DFT results

Within r²SCAN on r²SCAN+rVV10 geometries, a Cl atom (in Cl2Si; bonded to Si; one of 2 alike) of reacted SiHCl3 (split into Cl2Si (on Co and Si), H (on Si) and Cl (on Co and Si)) on bare CoSi2(111), ending in a Si-Co-Si trilayer (coverage 0.91 per nm²) (remark: other products may be lower) is found to have an initial-state Bader charge of Cl (no core hole) of -0.73 e, a Bader atomic charge q(Cl) in the core-hole final state, hole charge counted of -0.05 e, an adsorbate Bader electron gain in the core-hole state (overstates charge transfer) of 0.62 and a peak-to-peak variation of the initial-state chlorine 2p3/2 shift among like atoms of 0.09 eV. A Cl atom (in ClHSi; bonded to Si, and to Ru of the surface) of reacted SiH2Cl2 (split into ClHSi (on O and Ru), H (on Ru) and Cl (on Ru)) on Ru(0001)-(2×2) with 0.25 ML of O in hcp sites (coverage 0.99 × 10¹⁴ cm⁻²) was studied in r²SCAN on r²SCAN+rVV10 geometries (remark: other products may be lower), where its initial-state Bader charge of Cl (no core hole) equals -0.67 e, its Bader atomic charge q(Cl) in the core-hole final state, hole charge counted equals -0.06 e and its adsorbate Bader electron gain in the core-hole state (overstates charge transfer) equals 0.64. Within r²SCAN on r²SCAN+rVV10 geometries, a Cl atom (bonded to Mo, and to Mg of the surface) of intact adsorbed MoO2Cl2 on bare, unpassivated (100) MgO (coverage 0.71 × 10¹⁴ cm⁻²) (remark: a bond of the surface opens) is found to have an initial-state Bader charge of Cl (no core hole) of -0.66 e, a Bader atomic charge q(Cl) in the core-hole final state, hole charge counted of 0.02 e and an adsorbate Bader electron gain in the core-hole state (overstates charge transfer) of 0.18. A Cl atom (in Cl4Ta; bonded to Ta, and to In of the surface) of reacted TaCl5 (split into Cl4Ta (on In and O) and Cl (on Ga)) on amorphous InGaZnO4 with 6.9 OH per nm² (coverage 0.86 per nm²) was studied in r²SCAN on r²SCAN+rVV10 geometries (remark: one small patch, and a learned potential made the glass; the surface is metastable, as it has a lower form; other products may be lower), where its initial-state Bader charge of Cl (no core hole) equals -0.63 e, its Bader atomic charge q(Cl) in the core-hole final state, hole charge counted equals 0.04 e and its adsorbate Bader electron gain in the core-hole state (overstates charge transfer) equals 0.21. A Cl atom (in ClMoO2; bonded to Mo) of the adsorbed product of the step MoO2Cl2 → MoO2Cl* + Cl* on clean Si(100)-p(2×2) surface with asymmetric dimers (coverage 0.85 × 10¹⁴ cm⁻²) was studied in r²SCAN on r²SCAN+rVV10 geometries (remark: the product may have lower forms), where its initial-state Bader charge of Cl (no core hole) equals -0.56 e. A Cl atom (bonded to Si, and to Ru of the surface; one of 4 alike) of intact adsorbed Si2Cl6 on bare, unpassivated (110) RuAl (coverage 1.00 × 10¹⁴ cm⁻²) was studied in r²SCAN on r²SCAN+rVV10 geometries (remark: at best metastable, as a reacted form is lower), where its initial-state Bader charge of Cl (no core hole) equals -0.74 e, its Bader atomic charge q(Cl) in the core-hole final state, hole charge counted equals -0.17 e and its adsorbate Bader electron gain in the core-hole state (overstates charge transfer) equals 0.66. A Cl atom (in Cl4Ta; bonded to Ta, and to Hf of the surface) of the adsorbed product of the step O-H* + TaCl5 → O-TaCl4* + HCl on hydroxylated monoclinic HfO2(001), with 7.6 bridging OH per nm² (coverage 0.95 per nm²) was studied in r²SCAN on r²SCAN+rVV10 geometries (remark: the product may have lower forms), where its initial-state Bader charge of Cl (no core hole) equals -0.63 e, its Bader atomic charge q(Cl) in the core-hole final state, hole charge counted equals 0.03 e and its adsorbate Bader electron gain in the core-hole state (overstates charge transfer) equals 0.20. A Cl atom (bonded to Si) of intact adsorbed SiCl4 on NiSi(010) (clean surface, Pnma indexing, b = shortest axis) (coverage 0.89 × 10¹⁴ cm⁻²) was studied in r²SCAN on r²SCAN+rVV10 geometries (remark: the thin slab distorts; the surface is metastable, as it has a lower form; at best metastable, as a reacted form is lower; a charge-transfer final state, so the main line may lie higher), where its Bader atomic charge q(Cl) in the core-hole final state, hole charge counted equals -0.04 e and its adsorbate Bader electron gain in the core-hole state (overstates charge transfer) equals 0.62. A Cl atom (in ClH2Si; bonded to Si) of the adsorbed product of the step SiH2Cl2 → SiH2Cl* + Cl* on clean Cu(111) surface (coverage 1.14 × 10¹⁴ cm⁻²) was studied in r²SCAN on r²SCAN+rVV10 geometries (remark: the product may have lower forms), where its initial-state Bader charge of Cl (no core hole) equals -0.74 e, its Bader atomic charge q(Cl) in the core-hole final state, hole charge counted equals -0.08 e and its adsorbate Bader electron gain in the core-hole state (overstates charge transfer) equals 0.65. Within r²SCAN on r²SCAN+rVV10 geometries, a Cl atom (in Cl3Hf; bonded to Hf; one of 2 alike) of the adsorbed product of the step HfCl4 → HfCl3* + Cl* on clean Ir(111) surface (coverage 0.98 × 10¹⁴ cm⁻²) (remark: the product may have lower forms) is found to have an initial-state Bader charge of Cl (no core hole) of -0.60 e, a Bader atomic charge q(Cl) in the core-hole final state, hole charge counted of 0.05 e, an adsorbate Bader electron gain in the core-hole state (overstates charge transfer) of 0.59 and a peak-to-peak variation of the initial-state chlorine 2p3/2 shift among like atoms of 0.10 eV. Within r²SCAN on r²SCAN+rVV10 geometries, a Cl atom (bonded to In; one of 2 alike) of intact adsorbed InCl3 on OH-terminated amorphous SiO₂ (4.1 OH nm⁻²) (coverage 0.69 × 10¹⁴ cm⁻²) (remark: one small patch, and a learned potential made the glass; the surface is metastable, as it has a lower form) is found to have an initial-state Bader charge of Cl (no core hole) of -0.55 e, a Bader atomic charge q(Cl) in the core-hole final state, hole charge counted of 0.14 e and an adsorbate Bader electron gain in the core-hole state (overstates charge transfer) of 0.08. Within r²SCAN on r²SCAN+rVV10 geometries, a Cl atom (in Cl3W; bonded to W, and to W of the surface) of reacted WCl5 (split into Cl3W (on W) and 2 × Cl (on W)) on clean W(110) surface (coverage 0.88 × 10¹⁴ cm⁻²) (remark: other products may be lower) is found to have an initial-state Bader charge of Cl (no core hole) of -0.56 e, a Bader atomic charge q(Cl) in the core-hole final state, hole charge counted of -0.05 e and an adsorbate Bader electron gain in the core-hole state (overstates charge transfer) of 0.73.